{"compound": "V3B7", "space_group": "C2/m", "method": "r2SCAN", "magnetic moment per atom [Bohr magnetons per atom]": 0.00}
{"compound": "CaDyTiNbO4N2", "space_group": "P21", "method": "MS2", "D_calc [g/cm3]": 6.14}